Simulation summary

1. YLa5P6 in No. 12: r²SCAN+rVV10 solar-weighted absorptance of an optically thick sample 66 %, visible light transmittance of a 10 nm film 47 %, spectral width of the hyperbolic regime 0.00 eV, mean interband ε″ (800–2500 nm) 9.3
2. VAmSr2O6 in No. 225: r2SCAN solar-weighted absorptance of an optically thick sample 75 %, visible light transmittance of a 10 nm film 93 %, mean interband ε″ (800–2500 nm) 9.2
3. Sc2CSe in P63/mmc: r2SCAN solar-weighted absorptance of an optically thick sample 62 %, visible light transmittance of a 10 nm film 32 %, spectral width of the hyperbolic regime 0.00 eV, mean interband ε″ (800–2500 nm) 3.3
4. AuAsO3 in C2/m: r2SCAN solar-weighted absorptance of an optically thick sample 84 %, visible light transmittance of a 10 nm film 91 %, spectral width of the hyperbolic regime 0.00 eV, mean interband ε″ (800–2500 nm) 0.73
5. SmAlGe in I41md: r2SCAN solar-weighted absorptance of an optically thick sample 45 %, visible light transmittance of a 10 nm film 25 %, spectral width of the hyperbolic regime 0.00 eV, mean interband ε″ (800–2500 nm) 42
6. AuPdO2 in No. 12: r2SCAN solar-weighted absorptance of an optically thick sample 61 %, visible light transmittance of a 10 nm film 43 %, spectral width of the hyperbolic regime 0.00 eV, mean interband ε″ (800–2500 nm) 14
7. ZnCa3Ge3 in No. 12: r2SCAN solar-weighted absorptance of an optically thick sample 55 %, visible light transmittance of a 10 nm film 21 %, spectral width of the hyperbolic regime 0.00 eV, mean interband ε″ (800–2500 nm) 13
8. BiLa2As in No. 194: r²SCAN+rVV10 solar-weighted absorptance of an optically thick sample 63 %, visible light transmittance of a 10 nm film 38 %, spectral width of the hyperbolic regime 0.00 eV, mean interband ε″ (800–2500 nm) 8.8
9. Ni4Zr2HfP4 in No. 6: r2SCAN solar-weighted absorptance of an optically thick sample 49 %, visible light transmittance of a 10 nm film 23 %, spectral width of the hyperbolic regime 0.00 eV, mean interband ε″ (800–2500 nm) 28
10. YAuGe in P63mc: r2SCAN solar-weighted absorptance of an optically thick sample 46 %, visible light transmittance of a 10 nm film 13 %, spectral width of the hyperbolic regime 0.00 eV, mean interband ε″ (800–2500 nm) 13
11. Sn3CaBa in No. 64: r2SCAN solar-weighted absorptance of an optically thick sample 49 %, visible light transmittance of a 10 nm film 20 %, spectral width of the hyperbolic regime 0.00 eV, mean interband ε″ (800–2500 nm) 18
12. BiAgCa in No. 194: r²SCAN+rVV10 solar-weighted absorptance of an optically thick sample 51 %, visible light transmittance of a 10 nm film 12 %, spectral width of the hyperbolic regime 0.00 eV, mean interband ε″ (800–2500 nm) 7.0
13. Ag2Br4Cl in No. 12: r²SCAN+rVV10 solar-weighted absorptance of an optically thick sample 78 %, visible light transmittance of a 10 nm film 56 %, spectral width of the hyperbolic regime 0.00 eV, mean interband ε″ (800–2500 nm) 4.9
14. NiGe3P4 in No. 121: r2SCAN solar-weighted absorptance of an optically thick sample 53 %, visible light transmittance of a 10 nm film 21 %, spectral width of the hyperbolic regime 0.00 eV, mean interband ε″ (800–2500 nm) 8.5
15. YCuPH in P4/nmm: r2SCAN solar-weighted absorptance of an optically thick sample 56 %, visible light transmittance of a 10 nm film 29 %, spectral width of the hyperbolic regime 0.00 eV, mean interband ε″ (800–2500 nm) 8.6
16. NiSiTe in No. 29: r2SCAN solar-weighted absorptance of an optically thick sample 42 %, visible light transmittance of a 10 nm film 11 %, spectral width of the hyperbolic regime 0.00 eV, mean interband ε″ (800–2500 nm) 20
17. Sn3Ge in P-4m2: r2SCAN solar-weighted absorptance of an optically thick sample 55 %, visible light transmittance of a 10 nm film 29 %, spectral width of the hyperbolic regime 0.00 eV, mean interband ε″ (800–2500 nm) 12
18. La4Ge3 in No. 220: r2SCAN solar-weighted absorptance of an optically thick sample 52 %, visible light transmittance of a 10 nm film 28 %, mean interband ε″ (800–2500 nm) 25
19. SnP4 in No. 14: r2SCAN solar-weighted absorptance of an optically thick sample 54 %, visible light transmittance of a 10 nm film 27 %, spectral width of the hyperbolic regime 0.00 eV, mean interband ε″ (800–2500 nm) 17
20. ZnSc3N in No. 167: r2SCAN solar-weighted absorptance of an optically thick sample 53 %, visible light transmittance of a 10 nm film 29 %, spectral width of the hyperbolic regime 0.00 eV, mean interband ε″ (800–2500 nm) 21
21. Sn2Sc2Sr2O in No. 139: r2SCAN solar-weighted absorptance of an optically thick sample 58 %, visible light transmittance of a 10 nm film 33 %, spectral width of the hyperbolic regime 0.00 eV, mean interband ε″ (800–2500 nm) 14
22. WCr2CuO8 in No. 65: r²SCAN+U solar-weighted absorptance of an optically thick sample 75 %, visible light transmittance of a 10 nm film 73 %, spectral width of the hyperbolic regime 0.00 eV, mean interband ε″ (800–2500 nm) 7.6
23. Al2SrH2 in No. 164: r2SCAN solar-weighted absorptance of an optically thick sample 58 %, visible light transmittance of a 10 nm film 32 %, spectral width of the hyperbolic regime 0.00 eV, mean interband ε″ (800–2500 nm) 6.0
24. Cr2MnBiO8 in No. 65: r²SCAN+U solar-weighted absorptance of an optically thick sample 77 %, visible light transmittance of a 10 nm film 67 %, spectral width of the hyperbolic regime 0.08 eV, mean interband ε″ (800–2500 nm) 3.4
25. Sn6TeSe5 in No. 12: r²SCAN+rVV10 solar-weighted absorptance of an optically thick sample 39 %, visible light transmittance of a 10 nm film 9 %, spectral width of the hyperbolic regime 0.00 eV, mean interband ε″ (800–2500 nm) 25
26. Ag2BaP4 in No. 70: r2SCAN solar-weighted absorptance of an optically thick sample 65 %, visible light transmittance of a 10 nm film 42 %, spectral width of the hyperbolic regime 0.00 eV, mean interband ε″ (800–2500 nm) 5.6
27. Ca2YbB2O6 in No. 12: r2SCAN solar-weighted absorptance of an optically thick sample 90 %, visible light transmittance of a 10 nm film 92 %, spectral width of the hyperbolic regime 0.00 eV, mean interband ε″ (800–2500 nm) 1.9
28. Hg3Te2Se in No. 44: r²SCAN+rVV10 solar-weighted absorptance of an optically thick sample 65 %, visible light transmittance of a 10 nm film 38 %, spectral width of the hyperbolic regime 0.00 eV, mean interband ε″ (800–2500 nm) 4.8
29. GaCuO2 in No. 122: r2SCAN solar-weighted absorptance of an optically thick sample 84 %, visible light transmittance of a 10 nm film 85 %, spectral width of the hyperbolic regime 0.00 eV, mean interband ε″ (800–2500 nm) 5.6
30. YPdAs in P-62m: r2SCAN solar-weighted absorptance of an optically thick sample 56 %, visible light transmittance of a 10 nm film 29 %, spectral width of the hyperbolic regime 0.12 eV, mean interband ε″ (800–2500 nm) 10
31. TbAsSe in No. 62: r2SCAN solar-weighted absorptance of an optically thick sample 57 %, visible light transmittance of a 10 nm film 34 %, spectral width of the hyperbolic regime 0.00 eV, mean interband ε″ (800–2500 nm) 16